Computed values

α-cristobalite SiO$_2$(101) surface with 4.9 single silanol groups/nm², reaction O-SiH2(NEt2)* + H2O2 → O-SiH2(OOH)* + HNEt2 (co-reactant's ligand exchange; following O-H* + SiH2(NEt2)2 → O-SiH2(NEt2)* + HNEt2; the grafted Si is bonded to one O of the surface), computational cell spanning 1.63 nm^2
functional: transition-state theory on r²SCAN+rVV10
remark: this method missed its lab check on barriers; other bonds change too
log10 surface reaction rate constant (s⁻¹, from the adsorbed state, 400 °C): 10.7

β-Si$_3$N$_4$(0001) terminated with 6.0 NH$_2$ and 6.0 NH groups per nm², reaction N-H* + Ti(C5Me5)(OMe)3 → N-Ti(C5Me5)(OMe)2* + MeOH (first ligand exchange), computational cell spanning 1.50 nm^2
functional: transition-state theory on r²SCAN+rVV10
remark: this method missed its lab check on barriers
log10 surface reaction rate constant (s⁻¹, from the adsorbed state, 100 °C): -4.8
log10 surface reaction rate constant (s⁻¹, from the adsorbed state, 200 °C): -1.4
log10 surface reaction rate constant (s⁻¹, from the adsorbed state, 300 °C): 0.9
log10 surface reaction rate constant (s⁻¹, from the adsorbed state, 400 °C): 2.5

bare cubic TaN(100), distorted, reaction BH3 → BH2* + H* (dissociative adsorption), 1.54 nm² cell
functional: transition-state theory on rev-vdW-DF2//r²SCAN+rVV10
remark: r2SCAN+rVV10 missed its lab check on barriers; its electronic state is in doubt; the ideal slab's distortion is peculiar to this cell
log10 k$_{ads}$→TS (k in s⁻¹) at 100 °C: 3.2
log10 k$_{ads}$→TS (k in s⁻¹) at 200 °C: 5.4
log10 k$_{ads}$→TS (k in s⁻¹) at 300 °C: 6.9
log10 k$_{ads}$→TS (k in s⁻¹) at 400 °C: 7.9

bare Cu(100), reaction WCl5 → WCl4* + Cl* (dissociative adsorption), 1.01 nm² cell
functional: transition-state theory on RPBE//r²SCAN+rVV10
remark: r2SCAN+rVV10 missed its lab check on barriers
log10 k$_{ads}$→TS (k in s⁻¹) at 100 °C: 10.1
log10 k$_{ads}$→TS (k in s⁻¹) at 200 °C: 10.7
log10 k$_{ads}$→TS (k in s⁻¹) at 300 °C: 11.1
log10 k$_{ads}$→TS (k in s⁻¹) at 400 °C: 11.4